DFT results

With DFT (PBEsol), we obtain for AlB2-type YB<sub>2</sub> a DOS within ~0.4 eV of E<sub>F</sub> of 0.342 states/eV per atom.
With DFT (r2SCAN), we obtain for a Br-on-Se substitution (BrSe) (next to 1 Hg and 3 Mg) in hexagonal ordered Hg<sub>0.5</sub>Mg<sub>0.5</sub>Se (space group P6<sub>3</sub>mc) (substituted fraction x = 1/16) a calculated widest gap in the density of states around E<sub>F</sub> of 0.465 eV and a calculated occupied-unoccupied gap of 0.000 eV.
Calculations on orthorhombic ordered Sn<sub>0.25</sub>Si<sub>0.75</sub> (space group Pmma) with DFT (PBEsol) yield a DOS within ~0.4 eV of E<sub>F</sub> of 0.149 states/eV per atom.
Calculations on a sheet of Cl8 Mg1 Mn1 Zn2 with DFT (PBE) yield an IP of 6.40 eV.